DFT results

Calculations on the reaction Hf(NMe2)4 → C8H23HfN4* + H* (by C-H scission; Hf(NMe2)4 = tetrakis(dimethylamido)hafnium) at a full inhibitor layer of FC6H4NH2 (bound by FC6H4NH2 → C6H5NF* + ½ H2; 2.7 per nm²), less one molecule per cell, on clean (110) surface of tungsten (1.48 nm² supercell, gas pressure 10 Pa) with transition-state theory on r2SCAN+rVV10 (remark: not checked against measurements; with estimated vibrations) yield a Arrhenius activation energy of the reaction from the adsorbed state (250 °C) of 0.06 eV, a log10 of the prefactor of the reaction from the adsorbed state in s⁻¹ (250 °C) of 13.1, a log10 of the rate constant of the reaction from the adsorbed state in s⁻¹ (250 °C) of 12.5, a log10 of the reverse rate constant in s⁻¹ (250 °C) of 3.8 and a log10 of the reaction probability per collision (250 °C) of -0.1.